First-principles data

Formula	Space group	Case	Theory	Remark	Ratio to the clean film's ballistic conductance (along the same crystal direction)
tantalum nitride (TaN)	P-6m2	free-standing (0001) nanofilm (thickness 1.3 nm), 9 atomic layers, both faces Ta-terminated, with 6.7 H atoms/nm² adsorbed in an ordered layer on the top face, 300 K, current along [11-20]	PBEsol + non-self-consistent spin-orbit coupling on rescaled r2SCAN geometries	not checked against measurements; a slightly lower magnetic state may exist; for the clean film: functionals differ widely on its moments	0.611
molybdenum phosphide (MoP)	P-6m2	free-standing (11-20) nanofilm (thickness 1.13 nm), 7 atomic layers, with 5.6 H atoms/nm² adsorbed in an ordered layer on the top face, 300 K, current along [1-100]	RPBE on rescaled r2SCAN geometries	not checked against measurements; functionals differ widely on its moments; for the clean film: very sensitive to the Fermi level	1.06